Relaxed structures from a DFT study of As on In's site at the In core of the 90° Shockley partial in InP (F-43m)

They can include metastable forms and reference structures, such as a clean host or a free molecule. Learned potentials proposed many of the starting structures, and made any amorphous part.

The defect in the dipole's cell (AsIn287P288), relaxed in r2SCAN:
576
Lattice="20.4103 -20.5032 0.021 22.9027 20.5032 -0.0398 0 0 16.707" pbc="T T T"
P 25.877 -10.666 0.003
In 21.091 -9.827 0.005
In 28.277 -9.822 0.004
P 21.137 -7.266 0.008
P 28.301 -7.268 0.009
In 23.548 -6.409 0.006
In 30.699 -6.433 0.028
P 30.775 -3.867 0.01
P 37.69 -3.924 -0.007
P 23.694 -3.846 0.003
In 18.928 -2.985 0.004
In 26.098 -2.964 -0.006
P 19.353 -0.45 -0.003
P 36.877 2.941 -0.017
P 7.968 3.002 0.035
P 22.076 2.987 -0.003
P 15.032 3.11 0.022
In 10.315 3.948 -0.01
In 17.404 3.908 0.018
In 24.491 3.867 -0.011
P 24.603 6.423 -0.006
P 31.883 6.365 0.03
P 17.454 6.452 0.016
In 12.671 7.267 -0.003
In 19.845 7.29 0.002
In 27.022 7.274 -0.006
In 34.305 7.261 -0.018
P 12.654 9.805 -0.001
P 19.851 9.841 0.004
P 27.057 9.837 -0.015
In 15.048 10.636 0.04
In 22.246 10.705 -0.013
In 29.474 10.7 -0.007
P 22.193 13.263 -0.024
In 17.393 14.032 -0.006
In 8.201 0.439 0.09
In 31.865 3.785 0.106
P 15.007 13.183 0.091
In 14.543 0.601 0.227
In 33.177 -3.086 0.283
P 33.92 -0.615 0.89
In 12.077 0.614 1.542
P 35.994 -0.624 1.73
P 12.762 -3.721 1.938
In 12.674 -6.298 2.028
P 30.042 -0.498 2.007
In 25.382 0.443 1.995
In 40.861 0.45 2.003
P 20.842 16.65 2.043
In 23.231 17.519 2.026
P 22.865 20.067 1.981
P 17.627 -17.504 2.074
In 20.04 -16.65 2.078
P 19.915 -14.095 2.085
P 27.084 -14.05 2.089
In 15.03 -13.26 2.088
In 22.323 -13.244 2.091
P 15.035 -10.681 2.085
P 22.287 -10.687 2.092
P 29.448 -10.665 2.095
In 31.86 -9.893 2.101
In 10.213 -9.751 2.098
In 17.464 -9.821 2.093
In 24.688 -9.832 2.098
P 31.843 -7.356 2.1
P 17.516 -7.254 2.101
P 24.721 -7.276 2.095
P 10.228 -7.163 2.074
In 19.944 -6.406 2.099
In 27.118 -6.426 2.093
P 27.223 -3.867 2.082
P 5.222 -3.811 2.079
P 20.096 -3.845 2.105
In 36.509 -3.135 2.095
In 22.523 -2.977 2.089
In 29.618 -3.04 2.095
In 7.649 -2.918 2.108
In 15.287 -2.927 2.068
P 15.911 -0.441 2.139
P 22.941 -0.434 2.066
In 4.776 0.438 2.087
In 18.283 0.425 2.121
P 4.396 2.985 2.062
P 18.523 2.982 2.104
P 25.709 2.991 2.065
P 11.444 3.058 2.059
In 35.543 3.727 2.07
In 28.163 3.827 2.07
In 6.756 3.911 2.076
In 20.912 3.854 2.095
In 13.807 3.954 2.077
P 35.506 6.324 2.057
P 21.012 6.412 2.092
P 28.244 6.395 2.076
P 13.852 6.486 2.102
In 30.676 7.247 2.122
In 9.062 7.3 2.063
In 16.257 7.271 2.105
In 23.411 7.284 2.086
P 16.252 9.815 2.122
P 23.44 9.843 2.079
P 30.705 9.829 2.081
In 18.642 10.668 2.095
In 25.85 10.704 2.074
P 18.589 13.221 2.091
P 25.812 13.265 2.059
In 20.976 14.093 2.067
In 28.228 14.133 2.06
In 34.223 -6.534 2.225
P 7.216 -0.386 2.249
P 33.032 2.886 2.244
P 34.161 -3.996 2.406
In 32.346 0.418 2.645
P 12.334 -0.423 3.905
P 39.554 -0.436 4.012
In 28.823 0.428 4.04
In 37.077 0.431 3.97
In 11.643 -2.888 4.091
P 3.513 -0.451 4.107
P 26.438 -0.443 4.136
In 1.115 0.433 4.114
P 14.934 2.97 4.145
P 36.847 2.975 4.138
In 39.288 3.843 4.116
In 10.27 3.951 4.148
P 10.26 6.49 4.143
P 29.508 13.316 4.141
In 24.573 14.094 4.145
P 24.431 16.648 4.122
In 19.633 17.528 4.117
P 21.224 -17.519 4.168
In 23.626 -16.664 4.179
P 16.276 -14.099 4.171
P 23.506 -14.11 4.181
In 25.899 -13.253 4.199
In 18.7 -13.246 4.173
P 11.418 -10.674 4.178
P 18.678 -10.686 4.177
P 25.854 -10.703 4.191
In 28.248 -9.869 4.188
In 13.833 -9.765 4.166
In 21.094 -9.836 4.183
P 21.139 -7.276 4.183
P 28.245 -7.328 4.186
P 13.86 -7.183 4.15
In 30.658 -6.593 4.194
In 16.31 -6.364 4.186
In 23.549 -6.42 4.188
In 9.031 -6.239 4.173
P 30.637 -4.069 4.168
P 23.685 -3.86 4.178
P 37.698 -3.902 4.195
P 16.431 -3.801 4.201
P 9.067 -3.636 4.163
In 3.933 -2.99 4.157
In 18.898 -2.967 4.189
In 26.087 -2.992 4.17
In 14.73 0.396 4.225
In 21.79 0.431 4.188
P 29.355 2.947 4.181
P 22.093 2.983 4.177
P 7.884 3.11 4.169
In 17.32 3.831 4.179
In 24.508 3.855 4.16
P 17.413 6.39 4.192
P 24.619 6.418 4.166
P 31.878 6.355 4.233
In 19.808 7.249 4.179
In 34.308 7.243 4.151
In 12.658 7.293 4.187
In 27.036 7.282 4.162
P 12.643 9.832 4.186
P 19.829 9.805 4.179
P 27.08 9.851 4.157
In 15.052 10.617 4.217
In 22.224 10.678 4.168
In 29.502 10.736 4.163
P 22.171 13.235 4.156
In 17.392 14.046 4.185
P 19.358 -0.435 4.253
In 8.377 0.591 4.348
In 31.848 3.775 4.326
P 15.024 13.156 4.266
In 32.923 -3.123 4.486
P 32.247 -0.634 5.124
In 10.836 0.585 5.682
P 30.169 -0.634 5.95
P 36.119 -0.499 6.121
In 40.782 0.433 6.11
P 22.796 20.062 6.131
P 17.592 -17.515 6.248
P 5.191 -3.854 6.233
In 29.579 -3.129 6.242
In 7.604 -2.931 6.221
P 6.966 -0.452 6.2
In 4.601 0.407 6.236
P 4.38 2.97 6.247
P 11.436 3.033 6.201
In 13.824 3.854 6.244
In 28.129 3.855 6.244
P 35.554 6.41 6.243
In 9.063 7.275 6.242
In 25.842 10.679 6.245
P 25.795 13.237 6.231
In 20.963 14.089 6.241
In 28.21 14.1 6.223
P 20.818 16.647 6.211
In 23.206 17.517 6.204
In 20.013 -16.661 6.255
P 19.902 -14.103 6.266
P 27.084 -14.08 6.296
In 22.316 -13.259 6.276
In 15.071 -13.217 6.261
P 22.278 -10.7 6.276
P 29.447 -10.682 6.276
P 15.05 -10.65 6.254
In 24.686 -9.862 6.293
In 31.851 -9.879 6.299
In 10.216 -9.765 6.267
In 17.478 -9.813 6.264
P 17.527 -7.253 6.262
P 24.709 -7.302 6.282
P 31.842 -7.339 6.306
P 10.228 -7.181 6.26
In 27.105 -6.458 6.28
In 19.952 -6.406 6.27
In 12.667 -6.299 6.261
P 20.103 -3.85 6.267
P 27.187 -3.903 6.27
P 12.737 -3.717 6.274
In 22.527 -2.984 6.268
In 36.502 -3.047 6.268
In 15.241 -2.913 6.311
P 22.944 -0.444 6.278
In 18.114 0.428 6.329
In 25.351 0.456 6.255
P 18.486 2.973 6.272
P 25.691 3 6.259
In 20.892 3.836 6.26
In 35.635 3.849 6.269
In 6.754 3.874 6.288
P 13.836 6.41 6.254
P 21.001 6.396 6.264
P 28.233 6.414 6.258
In 16.23 7.243 6.281
In 23.403 7.264 6.252
In 30.663 7.268 6.299
P 16.238 9.792 6.303
P 23.431 9.823 6.253
P 30.7 9.84 6.258
In 18.631 10.644 6.267
P 18.585 13.195 6.263
In 34.233 -6.53 6.369
P 33.216 2.943 6.425
P 34.186 -3.986 6.482
P 15.653 -0.377 6.454
In 33.841 0.466 6.814
P 10.523 -0.441 8.044
In 29.123 0.435 8.193
In 37.351 0.404 8.16
P 21.212 -17.523 8.342
In 13.839 -9.789 8.35
P 13.887 -7.217 8.333
In 8.942 -6.36 8.345
P 37.685 -3.931 8.346
P 8.839 -3.813 8.327
In 3.937 -2.998 8.324
In 11.255 -2.895 8.254
P 3.42 -0.479 8.292
P 39.736 -0.453 8.26
P 26.637 -0.436 8.267
In 8.085 0.322 8.328
In 1.033 0.422 8.29
In 21.752 0.434 8.346
P 7.943 2.919 8.32
P 36.872 2.938 8.337
P 29.39 2.976 8.311
In 10.276 3.885 8.288
In 24.487 3.861 8.345
In 39.287 3.855 8.313
P 10.25 6.432 8.318
P 24.599 6.416 8.348
In 12.651 7.242 8.338
In 27.019 7.264 8.349
In 34.306 7.258 8.337
P 12.644 9.785 8.349
P 27.051 9.824 8.339
In 22.23 10.685 8.341
In 29.47 10.685 8.348
P 22.17 13.241 8.33
P 29.434 13.244 8.321
In 17.386 14.023 8.348
In 24.573 14.093 8.319
P 24.428 16.645 8.291
In 19.631 17.493 8.31
In 23.622 -16.676 8.359
P 16.276 -14.089 8.354
P 23.514 -14.117 8.364
In 25.921 -13.283 8.41
In 18.699 -13.238 8.356
P 11.415 -10.662 8.365
P 18.672 -10.677 8.358
P 25.883 -10.716 8.381
In 21.088 -9.827 8.361
In 28.272 -9.84 8.366
P 21.135 -7.267 8.363
P 28.299 -7.283 8.367
In 16.33 -6.392 8.356
In 23.547 -6.41 8.365
In 30.696 -6.441 8.384
P 30.776 -3.873 8.365
P 16.478 -3.838 8.358
P 23.693 -3.848 8.359
In 18.924 -2.988 8.362
In 26.098 -2.965 8.35
P 19.343 -0.452 8.375
P 22.071 2.982 8.353
P 14.995 3.092 8.357
In 17.371 3.891 8.363
P 17.437 6.436 8.368
P 31.882 6.364 8.385
In 19.829 7.274 8.354
P 19.835 9.825 8.358
In 15.038 10.623 8.391
P 15 13.172 8.443
In 31.866 3.784 8.461
In 33.178 -3.09 8.638
In 14.501 0.584 8.579
P 33.924 -0.617 9.246
In 11.99 0.602 9.838
P 35.997 -0.629 10.088
P 12.737 -3.684 10.294
In 4.7 0.347 10.324
P 17.618 -17.507 10.43
In 20.031 -16.651 10.433
P 19.91 -14.097 10.441
In 15.028 -13.261 10.444
In 22.318 -13.247 10.442
P 15.033 -10.681 10.442
P 22.285 -10.69 10.445
P 29.441 -10.716 10.447
In 17.462 -9.822 10.448
P 24.722 -7.285 10.449
P 10.228 -7.164 10.434
In 27.117 -6.431 10.447
In 12.664 -6.269 10.386
P 27.224 -3.871 10.435
P 5.186 -3.835 10.424
In 36.507 -3.143 10.45
In 22.521 -2.975 10.442
In 29.618 -3.043 10.449
In 15.267 -2.924 10.422
In 7.568 -2.83 10.383
P 30.045 -0.501 10.359
P 22.941 -0.433 10.423
In 25.382 0.444 10.35
In 40.837 0.446 10.375
P 4.379 2.916 10.411
P 18.503 2.977 10.45
P 25.709 2.991 10.42
P 11.43 3.059 10.38
In 35.542 3.725 10.425
In 20.896 3.847 10.445
In 28.162 3.827 10.425
In 13.796 3.95 10.418
P 35.505 6.323 10.414
P 21.003 6.404 10.444
P 28.244 6.395 10.432
P 13.842 6.48 10.448
In 9.048 7.239 10.403
In 23.403 7.274 10.438
P 23.431 9.832 10.432
P 30.705 9.829 10.439
In 18.635 10.661 10.449
In 25.841 10.691 10.426
P 18.581 13.213 10.446
P 25.798 13.247 10.41
In 20.967 14.085 10.423
In 28.212 14.121 10.409
P 20.829 16.641 10.4
In 23.217 17.51 10.382
P 22.828 20.056 10.371
P 27.11 -14.226 10.478
In 31.849 -9.918 10.451
In 10.213 -9.75 10.456
In 24.69 -9.843 10.453
P 31.837 -7.376 10.452
P 17.514 -7.256 10.457
In 19.942 -6.407 10.453
P 20.096 -3.846 10.461
P 7.1 -0.352 10.502
P 15.849 -0.43 10.519
In 18.235 0.422 10.487
In 6.801 3.672 10.457
In 30.676 7.247 10.478
In 16.248 7.264 10.457
P 16.244 9.809 10.475
In 34.217 -6.546 10.577
P 33.031 2.885 10.598
P 34.159 -4.006 10.759
In 32.347 0.416 10.998
P 12.167 -0.334 12.289
In 37.079 0.428 12.336
P 9.041 -3.6 12.444
In 11.601 -2.836 12.441
P 39.557 -0.437 12.395
In 28.826 0.428 12.392
P 21.229 -17.52 12.519
In 23.63 -16.664 12.503
P 16.274 -14.102 12.525
P 23.508 -14.112 12.528
In 25.915 -13.291 12.525
In 18.696 -13.247 12.527
P 11.418 -10.67 12.536
P 18.675 -10.687 12.53
P 25.861 -10.734 12.535
In 28.249 -9.885 12.532
In 13.831 -9.757 12.519
In 21.09 -9.836 12.532
P 21.139 -7.277 12.534
P 28.246 -7.342 12.535
P 13.857 -7.172 12.5
In 30.657 -6.6 12.545
In 16.309 -6.361 12.54
In 23.545 -6.414 12.533
In 9.022 -6.207 12.513
P 30.637 -4.075 12.521
P 23.686 -3.856 12.528
In 3.933 -2.985 12.505
In 18.894 -2.967 12.542
In 26.088 -2.991 12.52
P 3.532 -0.447 12.46
P 26.442 -0.443 12.488
In 1.133 0.432 12.474
In 21.78 0.433 12.539
P 29.356 2.948 12.535
P 14.921 2.981 12.497
P 22.088 2.984 12.527
P 36.847 2.973 12.494
In 17.315 3.83 12.53
In 39.287 3.841 12.473
In 10.331 3.922 12.509
In 24.504 3.857 12.512
P 17.411 6.391 12.544
P 24.618 6.42 12.519
P 10.253 6.459 12.497
In 19.807 7.249 12.532
In 34.308 7.246 12.508
In 12.654 7.28 12.538
In 27.036 7.286 12.517
P 12.636 9.82 12.539
P 19.83 9.806 12.532
P 27.081 9.856 12.51
In 22.225 10.679 12.521
In 29.502 10.745 12.518
P 22.174 13.236 12.51
P 29.508 13.327 12.491
In 17.389 14.043 12.54
In 24.576 14.096 12.496
P 24.433 16.65 12.476
In 19.633 17.527 12.476
P 37.697 -3.904 12.552
P 16.426 -3.798 12.552
P 19.346 -0.434 12.602
In 14.617 0.414 12.581
P 31.879 6.357 12.589
In 15.047 10.611 12.57
P 15.021 13.151 12.619
P 7.986 2.912 12.656
In 31.849 3.777 12.68
In 32.922 -3.127 12.839
As 8.554 0.642 12.931
P 32.247 -0.637 13.476
P 30.17 -0.634 14.302
In 10.896 0.719 14.258
In 7.673 -2.86 14.515
P 36.114 -0.5 14.48
In 40.819 0.436 14.482
In 4.704 0.472 14.507
P 22.85 20.076 14.517
P 17.602 -17.514 14.602
In 20.023 -16.661 14.605
P 19.903 -14.104 14.618
P 27.101 -14.091 14.636
In 22.313 -13.256 14.618
In 15.071 -13.217 14.613
P 22.278 -10.698 14.623
P 29.451 -10.682 14.626
P 15.051 -10.65 14.602
In 17.479 -9.812 14.616
In 24.68 -9.849 14.617
In 10.215 -9.748 14.619
P 17.528 -7.253 14.612
P 24.708 -7.292 14.623
P 10.224 -7.158 14.602
In 27.106 -6.457 14.625
In 19.953 -6.406 14.621
In 12.665 -6.284 14.608
P 20.104 -3.851 14.617
P 27.187 -3.903 14.62
P 5.247 -3.778 14.582
P 12.729 -3.697 14.608
In 29.579 -3.129 14.593
In 22.528 -2.983 14.618
In 36.502 -3.047 14.624
P 22.948 -0.443 14.622
P 7.167 -0.28 14.577
In 25.354 0.459 14.603
P 4.397 3.011 14.587
P 18.488 2.979 14.623
P 25.691 3.003 14.61
P 11.502 3.142 14.611
In 20.894 3.842 14.611
In 35.636 3.849 14.623
In 13.901 3.906 14.619
In 28.129 3.858 14.597
P 21.008 6.404 14.617
P 28.234 6.418 14.612
P 35.555 6.41 14.597
P 13.857 6.451 14.614
In 9.075 7.277 14.597
In 16.252 7.268 14.635
In 23.411 7.277 14.606
P 23.446 9.84 14.606
P 30.702 9.849 14.612
In 18.644 10.658 14.621
In 25.857 10.707 14.597
P 18.596 13.208 14.618
P 25.825 13.273 14.582
In 20.975 14.101 14.594
In 28.241 14.155 14.573
P 20.834 16.659 14.567
In 23.223 17.528 14.56
In 31.855 -9.878 14.653
P 31.842 -7.338 14.659
In 34.234 -6.53 14.723
In 15.238 -2.905 14.659
In 18.097 0.434 14.67
In 6.782 3.867 14.685
In 30.664 7.275 14.652
P 16.25 9.812 14.657
P 34.186 -3.986 14.837
P 15.627 -0.365 14.782
P 33.216 2.944 14.778
In 33.835 0.466 15.167
P 10.58 -0.444 16.506
In 29.123 0.435 16.545
In 37.353 0.407 16.512
In 11.286 -2.921 16.625
P 39.739 -0.451 16.61
P 26.637 -0.435 16.618
In 1.165 0.428 16.648
P 24.471 16.68 16.645
P 21.228 -17.523 16.692
In 23.621 -16.656 16.705
P 16.279 -14.088 16.705
P 23.515 -14.099 16.707
In 18.702 -13.237 16.708
In 25.903 -13.216 16.709
P 11.415 -10.657 16.713
P 18.675 -10.676 16.71
In 13.841 -9.791 16.697
P 13.89 -7.22 16.672
In 16.332 -6.392 16.704
In 8.949 -6.339 16.692
P 8.848 -3.776 16.666
P 16.481 -3.837 16.701
In 3.983 -2.958 16.681
P 3.625 -0.409 16.657
In 21.76 0.438 16.689
P 29.39 2.977 16.663
In 39.293 3.856 16.665
P 10.263 6.481 16.691
P 29.443 13.266 16.672
In 24.599 14.121 16.671
In 19.637 17.498 16.663
